Simulation summary

compound; system; functional; remark; result
baddeleyite-type HfO2; nitrogen in an interstitial position adjacent to a titanium atom occupying a hafnium lattice site (N(i)–Ti(Hf)), net spin 1 μB at charge -2 and 0 μB at charge -3, in a metastable form at charge -2; hybrid DFT (HSE06); "one charge is never the lowest (negative U); the same atoms are lower as another defect"; "triple acceptor level (2-/3-) above Ev 2.85 eV; triple acceptor level (2-/3-) below Ec 2.87 eV"
α-cristobalite SiO2(101) at a hydroxyl coverage of 4.9 nm⁻² (one OH per silanol Si); "reaction Si-O-H* + SiMe3(NMe2) → Si-O-SiMe3* + HNMe2 (next cycle's ligand exchange; following O-H* + SiCl4 → O-SiCl3* + HCl and then O-SiCl3* + H2O → O-SiCl2(OH)* + HCl and then O-SiCl2(OH)* + H2O → O-SiCl(OH)2* + HCl and then O-SiCl(OH)2* + H2O → O-Si(OH)3* + HCl; the grafted Si is bonded to one O of the surface), 1.63 nm² cell"; r2SCAN+rVV10; -; "vacuum-aligned highest occupied eigenvalue of the initial slab -7.95 eV; vacuum-referenced LUMO level of the slab prior to the reaction -1.39 eV; change in outward dipole moment per cell from the initial surface to the transition state 0.19 e Å"